Calculated properties

PET-OMAD-S (machine-learned potential) gives IrMoSr in P4/nmm, tetragonal an elastic tensor component C44 of 26.94 GPa, a ν_VRH of 0.312, a polycrystalline P-wave velocity of 3.670 km s⁻¹, a shear sound speed (polycrystalline) of 1.918 km s⁻¹ and a Debye temperature from elastic wave velocities of 223.3 K.
GFN1-xTB (tight binding) gives Al2AsGaP2 in I-4m2, tetragonal an elastic tensor component C44 of 45.37 GPa, a ν_VRH of 0.281, an empirical Vickers hardness estimate of 5.277 GPa, a polycrystalline P-wave velocity of 5.893 km s⁻¹, a shear sound speed (polycrystalline) of 3.250 km s⁻¹ and a Debye temperature from elastic wave velocities of 386.0 K.
PET-MAD-S 1.6 (machine-learned potential) predicts that Mg4ZnTe5 in R3m has an elastic tensor component C44 of 11.65 GPa, a ν_VRH of 0.328, a polycrystalline P-wave velocity of 3.694 km s⁻¹, a shear sound speed (polycrystalline) of 1.867 km s⁻¹ and a Debye temperature from elastic wave velocities of 195.1 K.
PET-OMat-S (machine-learned potential) predicts that AgAlTa in I4mm, tetragonal has an elastic tensor component C44 of 74.01 GPa, a ν_VRH of 0.338, a polycrystalline P-wave velocity of 4.367 km s⁻¹, a shear sound speed (polycrystalline) of 2.161 km s⁻¹ and a Debye temperature from elastic wave velocities of 281.0 K.
PET-OMat-S (machine-learned potential) gives Cl6MgTlY in P312, trigonal an elastic tensor component C44 of 6.49 GPa, a ν_VRH of 0.313, a polycrystalline P-wave velocity of 2.916 km s⁻¹, a shear sound speed (polycrystalline) of 1.520 km s⁻¹ and a Debye temperature from elastic wave velocities of 160.4 K.
MACE-MPA-0 (machine-learned potential) gives As4CuZr2 in P-4m2, tetragonal an elastic tensor component C44 of 67.03 GPa, a ν_VRH of 0.289, a polycrystalline P-wave velocity of 5.306 km s⁻¹, a shear sound speed (polycrystalline) of 2.890 km s⁻¹ and a Debye temperature from elastic wave velocities of 363.3 K.
SevenNet-l3i5 (machine-learned potential) gives BaCu2In in R3m, rhombohedral an elastic tensor component C44 of 8.40 GPa, a ν_VRH of 0.352, a polycrystalline P-wave velocity of 3.221 km s⁻¹, a shear sound speed (polycrystalline) of 1.538 km s⁻¹ and a Debye temperature from elastic wave velocities of 174.0 K.
PBEsol predicts that Co5Zr in F-43m, cubic has an elastic tensor component C44 of 90.33 GPa, a maximum spin magnetic moment on a single atom of 1.670 Bohr magnetons, a ν_VRH of 0.326, a polycrystalline P-wave velocity of 6.012 km s⁻¹, a shear sound speed (polycrystalline) of 3.058 km s⁻¹ and a Debye temperature from elastic wave velocities of 444.1 K.
PET-OMat-S (machine-learned potential) gives Al2AsInP2 in I-4m2, tetragonal an elastic tensor component C44 of 49.79 GPa, a ν_VRH of 0.267, an empirical Vickers hardness estimate of 5.785 GPa, a polycrystalline P-wave velocity of 5.782 km s⁻¹, a shear sound speed (polycrystalline) of 3.259 km s⁻¹ and a Debye temperature from elastic wave velocities of 377.1 K.
PET-OMat-S (machine-learned potential) gives Al3Ir2Mn in P4/mmm, tetragonal an elastic tensor component C44 of 125.2 GPa, a ν_VRH of 0.247, a polycrystalline P-wave velocity of 5.282 km s⁻¹, a shear sound speed (polycrystalline) of 3.063 km s⁻¹ and a Debye temperature from elastic wave velocities of 426.4 K.
PBEsol gives RhRuScZr in P4mm, tetragonal an elastic tensor component C44 of 61.40 GPa, a direction-averaged Drude plasma frequency of 3.467 eV, a Drude plasma frequency for light polarized in the basal plane of 3.730 eV, an orientationally averaged ρλ figure of merit of 21.30 10⁻¹⁶ Ω m², an ab-plane ρ × λ of 17.88 10⁻¹⁶ Ω m² and a ρλ figure of merit for c-axis transport of 34.44 10⁻¹⁶ Ω m².
PET-MAD-S 1.6 (machine-learned potential) gives As2Sc3Zr in P-4m2, tetragonal an elastic tensor component C44 of 44.73 GPa, a ν_VRH of 0.268, a polycrystalline P-wave velocity of 5.261 km s⁻¹, a shear sound speed (polycrystalline) of 2.961 km s⁻¹ and a Debye temperature from elastic wave velocities of 361.1 K.
SevenNet-0 (machine-learned potential) gives Au2InSr in R-3m, rhombohedral an elastic tensor component C44 of 15.10 GPa, a ν_VRH of 0.366, a polycrystalline P-wave velocity of 2.701 km s⁻¹, a shear sound speed (polycrystalline) of 1.242 km s⁻¹ and a Debye temperature from elastic wave velocities of 140.2 K.
MACE-MPA-0 (machine-learned potential) predicts that BeMgSe2 in P-4m2 has an elastic tensor component C44 of 31.10 GPa, a ν_VRH of 0.299, a polycrystalline P-wave velocity of 5.111 km s⁻¹, a shear sound speed (polycrystalline) of 2.736 km s⁻¹ and a Debye temperature from elastic wave velocities of 324.6 K.
MACE-MPA-0 (machine-learned potential) predicts that Al3NiPtRh in P3m1, trigonal has an elastic tensor component C44 of 33.44 GPa, a ν_VRH of 0.416, a polycrystalline P-wave velocity of 5.027 km s⁻¹, a shear sound speed (polycrystalline) of 1.901 km s⁻¹ and a Debye temperature from elastic wave velocities of 269.7 K.
PET-OMat-S+D3(BJ) (machine-learned potential) gives BaNa4Sb2 in R-3m, rhombohedral an elastic tensor component C44 of 13.32 GPa, a ν_VRH of 0.231, a polycrystalline P-wave velocity of 3.545 km s⁻¹, a shear sound speed (polycrystalline) of 2.097 km s⁻¹ and a Debye temperature from elastic wave velocities of 221.9 K.
PET-OMat-S (machine-learned potential) gives Al2InNP2 in I-4m2, tetragonal an elastic tensor component C44 of 51.66 GPa, a ν_VRH of 0.294, an empirical Vickers hardness estimate of 6.607 GPa, a polycrystalline P-wave velocity of 6.344 km s⁻¹, a shear sound speed (polycrystalline) of 3.428 km s⁻¹ and a Debye temperature from elastic wave velocities of 433.1 K.
BEEF-vdW gives LiRhSiZr in F-43m, cubic an elastic tensor component C44 of 96.03 GPa, a ν_VRH of 0.295, a polycrystalline P-wave velocity of 6.081 km s⁻¹, a shear sound speed (polycrystalline) of 3.281 km s⁻¹ and a Debye temperature from elastic wave velocities of 443.8 K.
PET-OMat-S (machine-learned potential) predicts that CdMoTi2 in P4/mmm, tetragonal has an elastic tensor component C44 of 34.62 GPa, a ν_VRH of 0.337, a polycrystalline P-wave velocity of 4.748 km s⁻¹, a shear sound speed (polycrystalline) of 2.355 km s⁻¹ and a Debye temperature from elastic wave velocities of 302.6 K.
PET-OMAD-S (machine-learned potential) gives La2Ge2Te in R-3m an elastic tensor component C44 of 38.16 GPa, a ν_VRH of 0.374, a polycrystalline P-wave velocity of 3.442 km s⁻¹, a shear sound speed (polycrystalline) of 1.542 km s⁻¹ and a Debye temperature from elastic wave velocities of 172.0 K.
PET-MAD-S 1.6+D3(BJ) (machine-learned potential) gives Ba2HFBr2 in P-4m2 an elastic tensor component C44 of 19.81 GPa, a ν_VRH of 0.275, a polycrystalline P-wave velocity of 3.569 km s⁻¹, a shear sound speed (polycrystalline) of 1.987 km s⁻¹ and a Debye temperature from elastic wave velocities of 225.4 K.
SevenNet-0 (machine-learned potential) predicts that Li2NbO6Sb in R-3, rhombohedral has an elastic tensor component C44 of 98.43 GPa, a ν_VRH of 0.233, a polycrystalline P-wave velocity of 6.976 km s⁻¹, a shear sound speed (polycrystalline) of 4.114 km s⁻¹ and a Debye temperature from elastic wave velocities of 611.0 K.
PET-OMat-S (machine-learned potential) gives BaEu4Mg in P4/mmm, tetragonal an elastic tensor component C44 of 12.75 GPa, a ν_VRH of 0.210, a polycrystalline P-wave velocity of 2.127 km s⁻¹, a shear sound speed (polycrystalline) of 1.288 km s⁻¹ and a Debye temperature from elastic wave velocities of 120.7 K.
PBEsol gives AgCaGaY in F-43m, cubic an elastic tensor component C44 of 42.91 GPa, a direction-averaged Drude plasma frequency of 4.587 eV, an orientationally averaged ρλ figure of merit of 13.02 10⁻¹⁶ Ω m², a ν_VRH of 0.294, a polycrystalline P-wave velocity of 4.187 km s⁻¹ and a shear sound speed (polycrystalline) of 2.262 km s⁻¹.